First-principles data

| Compound | Space group | Method | Remark | Result |
|---|---|---|---|---|
| SbB3Se6 | P-1 | HSE | - | calculated Eg 2.62 eV |
| tetragonal ZnRbH2 | P4/mbm, #127 | r2SCAN+rVV10 | - | mean atomic volume 21.9 Å^3/atom |
| monoclinic Zn8Hg6CuGdSe8S8 | Cm, #8 | r2SCAN+rVV10 | - | bulk modulus B0 64 GPa |
| rhombohedral Zr6CN3(01-12) | R3, #146 | the study of adsorption in HSE06+D4 (starting from r2SCAN's structures) | on one of two sides that nearly tie | H* adsorption energy ΔE_ads (hybrid DFT, HSE06+D4) -1.40 eV; N* adsorption energy ΔE_ads (hybrid DFT, HSE06+D4) -2.51 eV; HSE06-D4 adsorption energy of H relative to that of N 1.11 eV |
| rhombohedral Au2Ta3C2 | R-3m, #166 | r²SCAN | - | bulk modulus B0 229 GPa |
| monoclinic Hg2Mg10B18O39 | Cm, #8 | r²SCAN | - | mean atomic volume 9.3 Å^3/atom |
| rhombohedral TaTiN3 | R3c, #161 | r²SCAN | - | modulus of elasticity in shear 109 GPa; modulus of elasticity 286 GPa |
| triclinic Al17Gd12Si3O45N3 | P1, #1 | r²SCAN | the magnetic order is undecided | magnetic moment per atom 0.17 μB/atom |